Computed values

SrTa2S5O (#8) was studied in DFT (r2SCAN), where its shortest S–X distance (X in the first shell) equals 2.419 Å and its d_max from S to its first coordination shell equals 2.506 Å.
Within DFT (r2SCAN), Ag2In2Se3S (#6) is found to have a shortest S–X distance (X in the first shell) of 2.397 Å and a d_max from S to its first coordination shell of 2.500 Å.